Computed values

| Compound | System | Functional | Orbital energy of the HOMO [eV] | E_LUMO (possibly a diffuse state) [eV] | Implicit-solvent free energy of solvation [kJ/mol] | Electric dipole moment [D] |
|---|---|---|---|---|---|---|
| C2H7NO in water | singlet, protonated at alcohol O; ligand, in any protonation state: ethanolamine | ωB97M-V/SMD//B3LYP-D4 with no outer waters | -9.259 | 1.244 | -39.8 | 1.69 |